amorphous SiO2 with a surface OH concentration of 4.1 × 10¹⁴ cm⁻², etch step (*O)2SiF(OH) + HF(g) → (*O)SiF2(OH) + *OH (HF breaking the Si-O back bond), at a site where one Si atom starts bonded to F at 1.59, O at 1.59, O at 1.61, O at 1.63 Å, 1.45 nm² cell
functional: rev-vdW-DF2//r2SCAN+rVV10
remark: r2SCAN+rVV10 missed its lab check on barriers; a higher saddle may lie on the way; one patch of a glass that a learned potential made; one site of one small amorphous model; the reference surface relaxed to a lower form; the surface is metastable, as it has a lower form
activation energy from the adsorbed state: 1.09 eV
saddle-point energy relative to the separated reactants: 0.41 eV
reverse activation energy: 0.69 eV

hydroxylated (0001) surface of α-Al2O3 with a bridging OH density of 15.3 nm⁻², reaction O-H* + ZnEt2 → O-ZnEt* + C2H6 (first ligand exchange), 1.37 nm² cell
functional: ωB97M-V//r2SCAN+rVV10
remark: r2SCAN+rVV10 missed its lab check on barriers
activation energy from the adsorbed state: 0.84 eV
ΔE_TS with reactants at infinite separation as reference: -0.09 eV
reverse reaction barrier relative to the adsorbed product state: 1.87 eV
energetic span of the reaction path, desorption included (largest rise from any state to a later one): 0.84 eV

stepped Si(001)-(2×1) with rebonded SB steps, H-terminated except at the reaction site, reaction GeCl4(g) → GeCl3* + Cl* (dissociative adsorption) at two neighbouring rebonded atoms at a step's foot (bare Si and bare Si), 4.73 nm² cell
functional: RPBE//r2SCAN+rVV10
remark: r2SCAN+rVV10 missed its lab check on barriers; a lower path may exist
activation energy from the adsorbed state: 0.26 eV
ΔE_TS with reactants at infinite separation as reference: 0.49 eV
reverse activation energy: 3.00 eV
overall activation energy, largest rise from any state to a later one: 0.49 eV

H-terminated Si0.5Ge0.5(100)-(2×1) (one H per dimer atom), reaction Ge-H* + PCl3 → Ge-Cl* + PHCl2, 1.22 nm² cell
functional: optB88-vdW//r2SCAN+rVV10
remark: r2SCAN+rVV10 missed its lab check on barriers; a lower path may exist; one random arrangement of the alloy
activation barrier from the adsorbed state: 1.07 eV
ΔE‡ relative to the separated reactants: 0.64 eV

clean (100)-oriented TiN surface, reaction MoO2Cl2 → MoO2Cl* + Cl* at a full inhibitor layer of pivalic acid (bound by tBuCOOH → C5H9O2* + ½ H2; 3.9 per nm²), 1.78 nm² cell
functional: optB88-vdW//r2SCAN+rVV10
remark: not checked against measurements; its electronic state is in doubt; the adsorbed precursor is ionized, so this holds only at about one per cell; the reference layer relaxed to a lower form
activation barrier from the adsorbed state: 2.01 eV

a-HfO2 with an OH site density of 6.7 sites/nm², reaction ethanedithiol → C2H5S2* + H* (by S-H scission; ethanedithiol = 1,2-ethanedithiol), 1.19 nm² cell
functional: optB88-vdW//r2SCAN+rVV10
remark: r2SCAN+rVV10 missed its lab check on barriers; one patch of a glass that a learned potential made
activation barrier from the adsorbed state: 0.38 eV
ΔE‡ relative to the separated reactants: -0.90 eV

β-phase Si3N4(0001) with surface group densities of 6.0 nm⁻² (NH2) and 6.0 nm⁻² (NH), reaction N-BCl2* + N2H4 → N-BCl(NHNH2)* + HCl (co-reactant's ligand exchange; following N-H* + BCl3 → N-BCl2* + HCl; the grafted B is bonded to one NH of the surface), 1.50 nm² cell
functional: rev-vdW-DF2//r2SCAN+rVV10
remark: r2SCAN+rVV10 missed its lab check on barriers
activation energy from the adsorbed state: 0.55 eV
ΔE_TS with reactants at infinite separation as reference: -0.49 eV
reverse reaction barrier relative to the adsorbed product state: 0.17 eV
energetic span of the reaction path, desorption included (largest rise from any state to a later one): 0.76 eV

W (110), bare, reaction C5H14NSi* + H2O → SiMe3(NMe2) + OH* at a full inhibitor layer of (dimethylamino)trimethylsilane (bound by SiMe3(NMe2) → SiC5H14N* + ½ H2; 2.0 per nm²), 1.48 nm² cell
functional: rev-vdW-DF2//r2SCAN+rVV10
remark: r2SCAN+rVV10 missed its lab check on layers' densities and losses
activation barrier from the adsorbed state: 0.51 eV
ΔE‡ relative to the separated reactants: 0.30 eV
reaction energy from the separated reactants to the adsorbed products: -0.59 eV
ΔE_r for non-interacting reactants going to non-interacting products: 0.32 eV
ΔE_rxn (separated reactants → separated products, surface annealed): 0.02 eV
energy of desorption of the volatile product: 0.91 eV

bare C54-phase TiSi2(001), reaction Ru(tmm)(CO)3 → Ru(CO)3* + tmm* (Ru(tmm)(CO)3 = tricarbonyl(trimethylenemethane)ruthenium), 1.57 nm² cell
functional: optB88-vdW//r2SCAN+rVV10
remark: r2SCAN+rVV10 missed its lab check on barriers; from a constrained structure, not a true saddle; the slab has a lower form
activation barrier from the adsorbed state: 0.21 eV
ΔE‡ relative to the separated reactants: -2.43 eV

stepped (000-1) surface of 4H-SiC (bilayer step height), all other surface sites capped by H, reaction C2H2(g) → C2H2* (addition to dangling bonds; one C atom bonds to each site) at two neighbouring atoms of a step's edge (bare Si and bare Si), 2.62 nm² cell
functional: r2SCAN+rVV10
remark: this method missed its lab check on barriers; a spin crossing wasn't calculated; a structure isn't fully relaxed; its electronic state is in doubt
activation energy from an intermediate: 0.16 eV
ΔE_TS with reactants at infinite separation as reference: -0.15 eV
reverse activation energy: 3.89 eV
overall activation energy, largest rise from any state to a later one: 0.16 eV